Simulation summary

CH2 adsorbed on Ru(0001) precovered with 1.9 (Cp) per nm², 1.59 nm² cell
functional: RPBE//rev-vdW-DF2
remark: the same calculation in rev-vdW-DF2 missed its lab check on clean surfaces; the clean surface's cell may differ in width
adsorption energy relative to that on the clean surface (positive = destabilized): 0.17 eV

CH3 adsorbed on Ir(111) precovered with 1.9 (Cp) per nm², 1.61 nm² cell
functional: RPBE//rev-vdW-DF2
remark: the same calculation in rev-vdW-DF2 missed its lab check on clean surfaces; the layer has a lower arrangement that the search missed; the clean surface's cell may differ in width
adsorption energy relative to that on the clean surface (positive = destabilized): 0.22 eV